DFT results

With r²SCAN+rVV10, we obtain for an unsupported 8-cation-layer Hf0.5Zr0.5O2 (011) slab cleaved from the monoclinic P21/c phase (alternating Hf/Zr layers, coverage of 3 HF per 38 Å² surface cell on each side) (remark: not checked against measurements; sensitive to the arrangement of H) a distance between cation planes 1 and 2, counting from the side with the higher vacuum potential of 1.606 Å, a distance between cation planes 2 and 3, counting from the side with the higher vacuum potential of 2.110 Å, a distance between cation planes 3 and 4, counting from the side with the higher vacuum potential of 1.582 Å, a distance between cation planes 4 and 5, counting from the side with the higher vacuum potential of 2.125 Å, a distance between cation planes 5 and 6, counting from the side with the higher vacuum potential of 1.582 Å and a distance between cation planes 6 and 7, counting from the side with the higher vacuum potential of 2.107 Å.
Calculations on a substrate-free ultrathin HfO2 film (polar orthorhombic Pmn21 parent phase, (101) orientation, 6 cation layers) (indexed on a 3.4 × 5.1 × 3.8 Å cell, 2 H2O adsorbed on each face per 26 Å² cell, faces labelled by the as-cut polarization) with r²SCAN+rVV10 (remark: not checked against measurements; the film left that phase as it relaxed, and what it became depends on the search) yield a vertical distance from cation layer 1 to cation layer 2, counted from the surface with positive bound charge of 2.328 Å, a vertical distance from cation layer 2 to cation layer 3, counted from the surface with positive bound charge of 2.695 Å, a vertical distance from cation layer 3 to cation layer 4, counted from the surface with positive bound charge of 2.337 Å, a vertical distance from cation layer 4 to cation layer 5, counted from the surface with positive bound charge of 2.693 Å and a vertical distance from cation layer 5 to cation layer 6, counted from the surface with positive bound charge of 2.310 Å.